Crystal	Symmetry	Case	Functional	Remark	Result
PdCu2Ir2	C2/m	-	HSEsol	-	average DOS within approximately ±0.4 eV of the Fermi level 0.528 states/eV per atom; highest phonon frequency at q = 0 for the cell used in the calculation 261.5 cm-1
CdHgZn6Te8	P3m1	-	DFT (LDA)	-	theoretical direct gap E_g,dir 0.349 eV
LiBaScP2	I-4m2	-	DFT (LDA)	-	conduction-band effective mass 0.30 m₀
SrGeSO6	P312	-	DFT-PBEsol	doubtful	hole effective mass (harmonic mean over directions) 4.611 m₀
ordered Rb0.5Li0.5I	Cmcm	-	DFT-HSE06	-	theoretical direct gap E_g,dir 4.803 eV; hole effective mass (harmonic mean over directions) 0.995 m₀; G_Hill 4.74 GPa; Young's modulus (Voigt–Reuss–Hill average) 12.53 GPa; VRH Poisson's ratio 0.322; isotropic aggregate V_P 2.257 km s⁻¹
ScLaSe2	R-3m	-	PBEsol+SOC	doubtful: it includes the strain energy of another functional's geometry	E_f -1.83 eV/atom
ZnHgCd2Se3S	Pmm2	(001)-plane biaxial strain: -1.2%	Stillinger-Weber (force field)	-	lowest Γ-point phonon frequency excluding acoustic modes (imaginary reported as negative) 62.87 cm-1
Cu3V	Pm-3m	-	PBEsol+DMFT	-	maximum PM-phase persistent d-shell moment 3.012 μB; largest instantaneous d-electron local moment 3.273 μB